Calculated properties

| Formula | Space group | System | Functional | Remark | Electronic density of states near the Fermi level (within about 0.2 eV) [states/eV per atom] |
|---|---|---|---|---|---|
| ordered Ba0.5Sr0.5PtGa(11-20) surface | P-3m1 | 4.4 Å thick | r²SCAN+SOC | doubtful | 0.416 |